First-principles data

amorphous InGaZnO₄ with a surface OH density of 6.9 nm⁻², surface Ga atom (bonded to 4 O, and to Cl of the adsorbate; 2.0 Å below the adsorbate-free surface's top heavy atom) beside reacted SiCl4 (split into Cl3Si (on O) and Cl (on Ga)), coverage 0.86 per nm² / HSE06 ΔSCF on r²SCAN+rVV10 geometries (remark: its lab check passed, but had no case like this; one small patch, and a learned potential made the glass; the surface is metastable, as it has a lower form; its calibration, in a metal, may not carry over; other products may be lower) / Ga 2p3/2 core-level binding energy (CLBE, from the surface's pre-adsorption vacuum level, aligned to one measured peak) 1122.11 eV